Calculated properties

- rhombohedral BiOsCa₂O₆ [R3̄, No. 148], -3% equibiaxial strain in (0001): optB88-vdW largest spin moment on one atom 1.800 μB
- orthorhombic lanthanum iron oxide [Imma, No. 74]: hybrid DFT (HSE06) largest spin moment on one atom 4.188 μB; vs observed: LaFeO3 (Pnma): ordered moment = 4.6 μB (for Fe)
- monoclinic MnSn₂Se₃S₃ [Cm, No. 8]: hybrid DFT (HSE06) largest spin moment on one atom 3.784 μB
- monoclinic Ta₂TiScO₈ [P2, No. 3], constrained to the LuScTa₂O₈ lattice: hybrid DFT (HSE06) largest spin moment on one atom 0.886 μB
- tetragonal HfFeLaBaO₆ [I4̄, No. 82]: hybrid DFT (HSE06) (remark: not the ground state) largest spin moment on one atom 4.225 μB, median energy of the optical transitions 10.36 eV
- cubic cobaltous chloride [Fm3̄m, No. 225]: r2SCAN+rVV10 (remark: not the ground state) largest spin moment on one atom 2.611 μB, energy relative to the R-3m structure 371.3 meV/atom; vs observed: CoCl2 (rhombohedral, R-3m): ordered moment = 3.1 μB (for Co, neutron diffraction)
- orthorhombic MnAg₂KO₃ [Pnma, No. 62]: DFT (r2SCAN) largest spin moment on one atom 3.790 μB
- rhombohedral AlPrH₆ [R3̄m, No. 166]: DFT (r2SCAN) largest spin moment on one atom 1.839 μB